DFT results

Q: What does GGA-PBEsol give for a neutral silicon vacancy (V<sub>Si</sub>) (site 1 of 6) in ordered Sn<sub>0.2</sub>Ge<sub>0.2</sub>Si<sub>0.6</sub> in R3m (cell size N<sub>atoms</sub> = 30)?
A: The mean outward shift of the defect site's first shell of neighbours is -0.520 Å and the largest shift of a host atom is 1.610 Å.

Task: estimate the GGA-PBEsol result for neutral antisite nickel on the arsenic sublattice (Ni<sub>As</sub>) in nickeline (NiAs) (cell size N<sub>atoms</sub> = 32).
Answer: mean outward shift of the defect site's first shell of neighbours 0.033 Å and largest shift of a host atom 0.088 Å

Task: estimate the GGA-PBE result for a neutral Ti vacancy in TiZnGa2 in P4/mmm (32-atom cell).
Answer: mean outward shift of the defect site's first shell of neighbours -0.064 Å and largest shift of a host atom 0.074 Å

Task: estimate the GGA-PBEsol result for a neutral O vacancy (next to 3 Al and 1 Zn) in MgZnAl4O8 in F-43m (28-atom cell).
Answer: mean outward shift of the defect site's first shell of neighbours -0.090 Å and largest shift of a host atom 0.455 Å

Q: What does rev-vdW-DF2 give for neutral antisite tungsten on the tellurium sublattice (W<sub>Te</sub>) in 2H-WTe<sub>2</sub> (-1.5% biaxial strain in the (0001) plane, 24-atom supercell)?
A: The mean outward shift of the defect site's first shell of neighbours is -0.255 Å and the largest shift of a host atom is 0.264 Å.

Task: estimate the rev-vdW-DF2 result for neutral antisite molybdenum on the selenium sublattice (Mo<sub>Se</sub>) (site 1 of 3) in ordered MoSe<sub>1.5</sub>Te<sub>0.5</sub> in P3m1 (cell size N<sub>atoms</sub> = 24).
Answer: mean outward shift of the defect site's first shell of neighbours -0.081 Å and largest shift of a host atom 0.081 Å

Task: estimate the GGA-PBEsol result for a neutral tellurium vacancy (V<sub>Te</sub>) in Be<sub>4</sub>TeO<sub>7</sub> in F-43m (cell size N<sub>atoms</sub> = 48).
Answer: mean outward shift of the defect site's first shell of neighbours 0.153 Å and largest shift of a host atom 0.293 Å

Q: What does PBE+D3(BJ) give for a neutral selenium vacancy (V<sub>Se</sub>) (next to 3 W) in ordered W<sub>0.5</sub>Mo<sub>0.5</sub>Se<sub>2</sub> in P-6m2 (cell size N<sub>atoms</sub> = 24)?
A: The mean outward shift of the defect site's first shell of neighbours is -0.079 Å and the largest shift of a host atom is 0.098 Å.

Q: What does GGA-PBE give for neutral antisite germanium on the hafnium sublattice (Ge<sub>Hf</sub>) in HfGeO<sub>4</sub> in Cmmm (cell size N<sub>atoms</sub> = 24)?
A: The mean outward shift of the defect site's first shell of neighbours is -0.104 Å and the largest shift of a host atom is 0.141 Å.

Task: estimate the GGA-PBE result for a neutral N vacancy in wurtzite GaN in P63mc (36-atom cell).
Answer: mean outward shift of the defect site's first shell of neighbours -0.049 Å and largest shift of a host atom 0.052 Å

Q: What does GGA-PBEsol give for neutral antisite aluminum on the cobalt sublattice (Al<sub>Co</sub>) in CoAl<sub>5</sub> in P2/m (cell size N<sub>atoms</sub> = 36)?
A: The mean outward shift of the defect site's first shell of neighbours is 0.068 Å and the largest shift of a host atom is 0.134 Å.

Task: estimate the GGA-PBEsol result for neutral antisite nickel on the boron sublattice (Ni<sub>B</sub>) in LaNi<sub>2</sub>B<sub>2</sub>C in I4/mmm (cell size N<sub>atoms</sub> = 30).
Answer: mean outward shift of the defect site's first shell of neighbours 0.347 Å and largest shift of a host atom 0.347 Å

Task: estimate the GGA-PBEsol result for a neutral indium vacancy (V<sub>In</sub>) in AuAg<sub>9</sub>In<sub>2</sub> in P4/mmm (cell size N<sub>atoms</sub> = 24).
Answer: mean outward shift of the defect site's first shell of neighbours -0.043 Å and largest shift of a host atom 0.075 Å

Task: estimate the r2SCAN meta-GGA result for a neutral gallium vacancy (V<sub>Ga</sub>) (site 1 of 4) in InGa<sub>2</sub>As<sub>3</sub> in P3m1 (cell size N<sub>atoms</sub> = 36).
Answer: mean outward shift of the defect site's first shell of neighbours -0.095 Å and largest shift of a host atom 0.114 Å

Task: estimate the GGA-PBE result for a neutral selenium vacancy (V<sub>Se</sub>) in ordered CdS<sub>0.25</sub>Se<sub>0.25</sub>Te<sub>0.5</sub> in R3m (cell size N<sub>atoms</sub> = 32).
Answer: mean outward shift of the defect site's first shell of neighbours -0.107 Å and largest shift of a host atom 0.916 Å

Q: What does PBE+D3(BJ) give for a neutral antimony vacancy (V<sub>Sb</sub>) (5-fold site) in Sb<sub>2</sub>AsS<sub>2</sub> in C2/m (cell size N<sub>atoms</sub> = 30)?
A: The mean outward shift of the defect site's first shell of neighbours is 0.093 Å and the largest shift of a host atom is 0.326 Å.

Q: What does GGA-PBE give for a neutral nitrogen vacancy (V<sub>N</sub>) in ordered Sc<sub>0.5</sub>Al<sub>0.5</sub>N in R-3m (cell size N<sub>atoms</sub> = 28)?
A: The mean outward shift of the defect site's first shell of neighbours is 0.066 Å and the largest shift of a host atom is 0.087 Å.

Task: estimate the r2SCAN meta-GGA result for a neutral C vacancy (next to 4 Ge) in SiGeC2 in P-4m2 (32-atom cell).
Answer: mean outward shift of the defect site's first shell of neighbours -0.006 Å and largest shift of a host atom 0.027 Å

Q: What does GGA-PBE give for a neutral Na-on-Li antisite in NaLiTa2O4 in P-3m1 (under -0.8% of biaxial strain in the (0001) plane, 32-atom cell)?
A: The mean outward shift of the defect site's first shell of neighbours is 0.074 Å and the largest shift of a host atom is 0.077 Å.

Q: What does PBE+D3(BJ) give for a neutral selenium vacancy (V<sub>Se</sub>) in Bi<sub>4</sub>Te<sub>2</sub>Se in R-3m (cell size N<sub>atoms</sub> = 28)?
A: The mean outward shift of the defect site's first shell of neighbours is -0.108 Å and the largest shift of a host atom is 0.124 Å.

Q: What does GGA-PBE give for a neutral titanium vacancy (V<sub>Ti</sub>) (site 3 of 3) in Ti<sub>3</sub>Hf<sub>2</sub>C<sub>2</sub>N<sub>3</sub> in R3m (cell size N<sub>atoms</sub> = 40)?
A: The mean outward shift of the defect site's first shell of neighbours is 0.092 Å and the largest shift of a host atom is 0.124 Å.

Q: What does PBE+D3(BJ) give for a neutral S-on-W antisite in VWS3Se in P3m1 (24-atom cell)?
A: The mean outward shift of the defect site's first shell of neighbours is 0.050 Å and the largest shift of a host atom is 0.130 Å.

Task: estimate the r2SCAN meta-GGA result for neutral antisite tungsten on the silicon sublattice (W<sub>Si</sub>) (site 1 of 2) in WSiC<sub>2</sub> in P3m1 (cell size N<sub>atoms</sub> = 32).
Answer: mean outward shift of the defect site's first shell of neighbours 0.099 Å and largest shift of a host atom 0.257 Å

Q: What does r2SCAN+D3(BJ) give for a neutral Se vacancy (site 2 of 2) in gamma-InSe in R3m (28-atom cell)?
A: The mean outward shift of the defect site's first shell of neighbours is -0.319 Å and the largest shift of a host atom is 0.364 Å.

Task: estimate the r2SCAN+D3(BJ) result for neutral antisite hafnium on the titanium sublattice (Hf<sub>Ti</sub>) in ordered Hf<sub>0.5</sub>Ti<sub>0.5</sub>SeTe in P3m1 (cell size N<sub>atoms</sub> = 24).
Answer: mean outward shift of the defect site's first shell of neighbours 0.066 Å and largest shift of a host atom 0.078 Å

Q: What does DFT-LDA give for a neutral aluminum vacancy (V<sub>Al</sub>) (next to 1 As and 3 P) in ordered AlAs<sub>0.5</sub>P<sub>0.5</sub> in P3m1 (cell size N<sub>atoms</sub> = 32)?
A: The mean outward shift of the defect site's first shell of neighbours is -0.021 Å and the largest shift of a host atom is 0.382 Å.

Task: estimate the rVV10 result for a neutral selenium vacancy (V<sub>Se</sub>) (next to 1 Mo and 2 W) in ordered W<sub>0.25</sub>Mo<sub>0.75</sub>SeTe in Imm2 (cell size N<sub>atoms</sub> = 24).
Answer: mean outward shift of the defect site's first shell of neighbours -0.094 Å and largest shift of a host atom 0.193 Å

Task: estimate the DFT-LDA result for neutral antisite silicon on the platinum sublattice (Si<sub>Pt</sub>) in PtPdSi<sub>2</sub> in Pmn2<sub>1</sub> (+1.6% biaxial epitaxial strain on (001) (ordered-phase indexing), 32-atom simulation cell).
Answer: mean outward shift of the defect site's first shell of neighbours 0.014 Å and largest shift of a host atom 0.162 Å

Task: estimate the GGA-PBE result for a neutral Si vacancy (9-fold site) in NbReSi in P31m (27-atom cell).
Answer: mean outward shift of the defect site's first shell of neighbours -0.063 Å and largest shift of a host atom 0.107 Å

Task: estimate the PBE+D3(BJ) result for a neutral sulfur vacancy (V<sub>S</sub>) (site 3 of 3) in AsPS<sub>3</sub> in P2<sub>1</sub>/c (cell size N<sub>atoms</sub> = 40).
Answer: mean outward shift of the defect site's first shell of neighbours -0.326 Å and largest shift of a host atom 0.672 Å

Task: estimate the GGA-PBEsol result for neutral antisite silicon on the germanium sublattice (Si<sub>Ge</sub>) (next to 3 Ge and 1 Si) in ordered Si<sub>0.5</sub>Ge<sub>0.5</sub> in P3m1 (cell size N<sub>atoms</sub> = 32).
Answer: mean outward shift of the defect site's first shell of neighbours -0.034 Å and largest shift of a host atom 0.042 Å

Q: What does GGA-PBE give for a neutral C vacancy in Si2CGe in Cm (under +2% of biaxial strain in the (10-10) plane (on the ordered crystal's own axes), 32-atom cell)?
A: The mean outward shift of the defect site's first shell of neighbours is -0.248 Å and the largest shift of a host atom is 1.605 Å.